First-principles data

We ran DFT (PBE) on Ba3EuO4 (No. 221) (remark: doubtful: the cell and its end members may not have kept one structure) and found that its energy of mixing from EuO and BaO in the Fm-3m structure is 66.54 meV/atom.